DFT results

We ran DFT (PBEsol) on ordered Cs0.5Rb0.5SrP (P4mm) (remark: without LO-TO splitting) and found that its highest phonon wavenumber at q = 0 (without LO–TO splitting) is 199 cm⁻¹.
When Y2Hf2O7 pyrochlore is calculated with r2SCAN meta-GGA (remark: without LO-TO splitting), the highest phonon wavenumber at q = 0 (without LO–TO splitting) is 800 cm⁻¹.